DFT results

With HSE, we obtain for the (110) surface of Hf4PdCu (P4/mmm) (6.7 Å film) a DOS within ~0.2 eV of E_F of 0.609 states/eV per atom.

Calculations on a (010) slab of Ga2MnO8W (No. 65) (10.0 Å film) with r²SCAN+rVV10 yield a magnetic moment of 0.2 μB/atom.

With r²SCAN, we obtain for Cr3Hf5N4Zn4 (No. 8) (remark: doubtful: the cells may differ in a second way, such as a distortion that only some of them made, so their differences needn't come from the stated change) a formation energy of -0.7 eV/atom.

With DFT-LDA, we obtain for a (110) slab of GaIrMgTi (No. 216) (10.9 Å film) (remark: doubtful: it includes the strain energy of another functional's geometry) a surface energy per unit area of 2.1 J m-2.

With PET-MAD-S 1.6 (machine-learned potential), we obtain for Cd_Ga in ordered Ba0.5Ca0.5ZnGa (No. 164) (1 in 8) a substitutional energy of 0.4 eV.

Calculations on V_Zn (q = 0) (site 1 of 3) in AlGe3Sr2Zn4 (No. 115) (30-atom cell) with GGA-PBEsol yield a DOS within ~0.4 eV of E_F of 0.286 states/eV per atom.

Calculations on Cd_Ag (next to 8 Ag and 4 Au) in Ag2Au (No. 70) (1 in 16) with r²SCAN-L yield a DOS within ~0.4 eV of E_F of 0.278 states/eV per atom.

With r²SCAN, we obtain for Pd3V2 (No. 139) a DOS within ~0.2 eV of E_F of 0.929 states/eV per atom.

With DFT-LDA, we obtain for F11NaVZr2 (No. 12) a maximum spin magnetic moment on a single atom of 2.614 Bohr magnetons.

Calculations on SrSiBi2O8 (P-3) with r²SCAN yield a conduction-band effective mass of 0.35 m_e.

Calculations on a neutral Pt interstitial in MgLaPt4Al2 (R-3m) (32-atom cell) with HSE yield a DOS within ~0.4 eV of E_F of 0.318 states/eV per atom.

Calculations on Li_Au (next to 12 Pd) in Au3Pd8 (No. 12) (1 in 9) with MACE-MPA-0 (machine-learned potential) yield a substitutional energy of -0.8 eV.